Calculated properties

We ran r2SCAN + defect scattering theory on LaAl2 (space group Fd-3m) (remark: not checked against measurements; this defect holds the excess only above a site fraction of about 4e-08 at 400 °C) and found that its dilute-limit residual resistivity increase per at.% of excess La, off-stoichiometry accommodated by La antisites on the Al sublattice is 58.2 μΩ·cm.